First-principles data

Q: What does HSE06 ΔSCF on r2SCAN+rVV10 geometries give for a surface Hf atom (bonded to 6 O, and to S of the adsorbate; 1.8 Å below the adsorbate-free surface's top heavy atom) beside intact adsorbed HexSH on hydroxylated (-111) surface of monoclinic HfO2 with 2.3 terminal and 2.3 bridging OH groups per nm² (at a coverage of 0.76/nm²) (remark: its lab check passed, but had no case like this; its calibration, in a metal, may not carry over; less sure for a transition metal in a compound)?
A: The binding energy E_b of the hafnium 4f7/2 level with respect to the vacuum level of the surface without adsorbates (calibrated to one measured line) is 21.40 eV.